compound  space group  theory  result  measured
orthorhombic AsCl$_{5}$  #59  hybrid DFT (HSE06)  calculated band gap 2.74 eV  -
AuCu3-type YSn$_{3}$  -  DFT-PBEsol  logarithmic mean energy of the phonons that couple 8.2 meV; London penetration depth without defects 37 nm; coherence length without defects 118 nm; spread of the superconducting gap over the Fermi surface 17 %; product of λ and the phonons' mean square energy 98 meV²  -
BaSrNH  R-3m  r2SCAN+rVV10  largest Brillouin figure n⁷p²/ρv 1164 10⁻⁹ m² s/kg; change of the mean refractive index with pressure 24.97 10⁻³ per GPa; largest stress-optic coefficient 39.85 per TPa; largest acousto-optic figure of merit for longitudinal sound 45.75 10⁻¹⁵ s³/kg  -
Ca2Nb2O7  Fd-3m  hybrid DFT (HSE06)  calculated band gap 2.93 eV  Ca2Nb2O7 (phase not stated): band gap 4.3 eV (powder)